Simulation summary

an extra Y atom in amorphous Cu50Zr50, relaxed from the largest voids, mean over sites
functional: PBEsol on r2SCAN geometries
remark: the same calculation in r2SCAN missed its lab check; a learned potential made the glass; some hops end in hardly any well; single hops understate the barrier to diffusion
smallest single-jump activation barrier: 1.54 eV

interstitial Sb in amorphous Mo2C, relaxed from the largest voids, site-averaged
functional: RPBE on r2SCAN geometries
remark: the same calculation in r2SCAN missed its lab check; a learned potential made the glass; other atoms move most in some hops; single hops understate the barrier to diffusion
smallest single-jump activation barrier: 1.74 eV
transition-state solution energy for the easiest hop, relative to bulk antimony: 3.48 eV

interstitial Re in amorphous Ni50Ta50, relaxed from the largest voids, site-averaged
functional: PBEsol on r2SCAN geometries
remark: the same calculation in r2SCAN missed its lab check; a learned potential made the glass; single hops understate the barrier to diffusion
smallest single-jump activation barrier: 1.44 eV

interstitial Pt in amorphous TiSi, relaxed from the largest voids, site-averaged
functional: PBEsol on r2SCAN geometries
remark: the same calculation in r2SCAN missed its lab check; a learned potential made the glass; single hops understate the barrier to diffusion
smallest single-jump activation barrier: 1.42 eV
transition-state solution energy for the easiest hop, relative to bulk platinum: 0.18 eV

interstitial Ge in amorphous W36Si14N50, relaxed from the largest voids, site-averaged
functional: r2SCAN
remark: this method missed its lab check; a learned potential made the glass; the glass settled further at some sites; single hops understate the barrier to diffusion
smallest single-jump activation barrier: 1.20 eV
transition-state solution energy for the easiest hop, relative to bulk germanium: 1.93 eV

an extra Pt atom in amorphous Ni60Nb40, relaxed from the largest voids, mean over sites
functional: PBEsol on r2SCAN geometries
remark: the same calculation in r2SCAN missed its lab check; a learned potential made the glass; single hops understate the barrier to diffusion
smallest single-jump activation barrier: 1.52 eV

interstitial V in amorphous Ni60Nb40, relaxed from the largest voids, site-averaged
functional: RPBE on r2SCAN geometries
remark: the same calculation in r2SCAN missed its lab check; a learned potential made the glass; single hops understate the barrier to diffusion
smallest single-jump activation barrier: 1.16 eV

interstitial Sn in amorphous Hf41Si11N48, relaxed from the largest voids, site-averaged
functional: PBEsol on r2SCAN geometries
remark: the same calculation in r2SCAN missed its lab check; a learned potential made the glass; other atoms move most in some hops; single hops understate the barrier to diffusion
smallest single-jump activation barrier: 1.22 eV
transition-state solution energy for the easiest hop, relative to bulk tin: 2.39 eV

interstitial Si in amorphous Ta4N5, relaxed from the largest voids, site-averaged
functional: r2SCAN
remark: this method missed its lab check; a learned potential made the glass; single hops understate the barrier to diffusion
smallest single-jump activation barrier: 1.17 eV

interstitial Sn in amorphous ZrB2, relaxed from the largest voids, site-averaged
functional: RPBE on r2SCAN geometries
remark: the same calculation in r2SCAN missed its lab check; a learned potential made the glass; other atoms move most in some hops; single hops understate the barrier to diffusion
smallest single-jump activation barrier: 3.13 eV
transition-state solution energy for the easiest hop, relative to bulk tin: 5.08 eV

interstitial Re in amorphous Ti47N33O20, relaxed from the largest voids, site-averaged
functional: r2SCAN
remark: this method missed its lab check; a learned potential made the glass; a lower path may be missing; other atoms move most in some hops; single hops understate the barrier to diffusion
smallest single-jump activation barrier: 2.02 eV
transition-state solution energy for the easiest hop, relative to bulk rhenium: 4.06 eV

interstitial Re in amorphous TiB2, relaxed from the largest voids, site-averaged
functional: r2SCAN
remark: this method missed its lab check; a learned potential made the glass; the glass settled further at some sites; single hops understate the barrier to diffusion
smallest single-jump activation barrier: 2.33 eV
transition-state solution energy for the easiest hop, relative to bulk rhenium: 1.95 eV

interstitial Zn in amorphous Ru50Zr50, relaxed from the largest voids, site-averaged
functional: RPBE on r2SCAN geometries
remark: the same calculation in r2SCAN missed its lab check; a learned potential made the glass; single hops understate the barrier to diffusion
smallest single-jump activation barrier: 0.77 eV